Calculated properties

Formula; Space group; Case; Theory; Remark; Result
Cu; Fm-3m; free-standing 0.76 nm thick (110) film, 6 atomic layers, with 5.5 H atoms/nm² adsorbed in an ordered layer on the top face, 300 K, current along [001]; RPBE on rescaled r2SCAN geometries; not checked against measurements; "ballistic conductance per width 7.01 G₀/nm; ballistic conductance per cross-sectional area 0.697 ×10¹⁵ S/m²; ratio to the bulk's ballistic conductance per area 0.663; ratio to the bulk's conductivity (at the same constant relaxation time) 0.586; ratio to the clean film's ballistic conductance (along the same crystal direction) 0.712"
iridium (Ir); Fm-3m; freestanding 0.68 nm thick membrane with (110) surface orientation, made, 5-atomic-layer slab, ordered Cl adsorption on the top side at a coverage of 9.5 × 10¹⁴ atoms/cm², conduction along [001] at 300 K; RPBE on rescaled r2SCAN geometries; "not checked against measurements; functionals differ widely on its moments; the adsorbed atoms are so close that they probably repel and overlap"; "ballistic conductance per width 10.0 G₀/nm; ballistic conductance per cross-sectional area 1.13 ×10¹⁵ S/m²; ratio to the bulk's ballistic conductance per area 0.562; ratio to the bulk's conductivity (at the same constant relaxation time) 0.240; ratio to the clean film's ballistic conductance (along the same crystal direction) 0.799"
RhAl; Pm-3m; free-standing 2.95 nm thick (110) film, 14 atomic layers, 300 K, current along [1-10]; PBEsol + non-self-consistent spin-orbit coupling on rescaled r2SCAN geometries; not checked against measurements; "ballistic conductance per width 13.7 G₀/nm; ballistic conductance per cross-sectional area 0.362 ×10¹⁵ S/m²; ratio to the bulk's ballistic conductance per area 0.858; ratio to the bulk's conductivity (at the same constant relaxation time) 0.731"
nickel monoaluminide (NiAl); Pm-3m; freestanding 1.82 nm thick membrane with (110) surface orientation, made, 9-atomic-layer slab, ordered O adsorption on the top side at a coverage of 8.6 × 10¹⁴ atoms/cm², conduction along [1-10] at 300 K; DFT-r2SCAN; not checked against measurements; "ballistic conductance per width 13.7 G₀/nm; ballistic conductance per cross-sectional area 0.582 ×10¹⁵ S/m²; ratio to the bulk's ballistic conductance per area 0.566; ratio to the bulk's conductivity (at the same constant relaxation time) 0.391; ratio to the clean film's ballistic conductance (along the same crystal direction) 0.650"
CoSi2; Fm-3m; free-standing 0.38 nm thick (110) film, 2 atomic layers, 300 K, current along [1-10]; PBEsol on rescaled r2SCAN geometries; not checked against measurements; "ballistic conductance per width 3.99 G₀/nm; ballistic conductance per cross-sectional area 0.823 ×10¹⁵ S/m²; ratio to the bulk's ballistic conductance per area 1.02; ratio to the bulk's conductivity (at the same constant relaxation time) 0.665"
scandium trialuminide (Al3Sc); Pm-3m; freestanding 0.71 nm thick membrane with (111) surface orientation, made, 3-atomic-layer slab, ordered O adsorption on the top side at a coverage of 3.5 × 10¹⁴ atoms/cm², conduction along [1-21] at 300 K; PBEsol on rescaled r2SCAN geometries; not checked against measurements; "ballistic conductance per width 3.18 G₀/nm; ballistic conductance per cross-sectional area 0.349 ×10¹⁵ S/m²; ratio to the bulk's ballistic conductance per area 0.615; ratio to the bulk's conductivity (at the same constant relaxation time) 0.283; ratio to the clean film's ballistic conductance (along the same crystal direction) 1.05"
Rh; Fm-3m; free-standing 1.14 nm thick (100) film, 6 atomic layers, with 6.9 N atoms/nm² adsorbed in an ordered layer on the top face, 300 K, current along [011]; DFT-r2SCAN; not checked against measurements; "ballistic conductance per width 21.1 G₀/nm; ballistic conductance per cross-sectional area 1.43 ×10¹⁵ S/m²; ratio to the bulk's ballistic conductance per area 0.619; ratio to the bulk's conductivity (at the same constant relaxation time) 0.379; ratio to the clean film's ballistic conductance (along the same crystal direction) 0.777"
MoP; P-6m2; free-standing 1.12 nm thick (10-10) film, 8 atomic layers, unlike faces with the top one P-terminated, with 9.7 Cl atoms/nm² adsorbed in an ordered layer on the top face, 300 K, current along [1-210]; PBEsol on rescaled r2SCAN geometries; "not checked against measurements; the adsorbed atoms are so close that they probably repel and overlap"; "ballistic conductance per width 7.72 G₀/nm; ballistic conductance per cross-sectional area 0.537 ×10¹⁵ S/m²; ratio to the bulk's ballistic conductance per area 0.856; ratio to the bulk's conductivity (at the same constant relaxation time) 0.586; ratio to the clean film's ballistic conductance (along the same crystal direction) 0.951"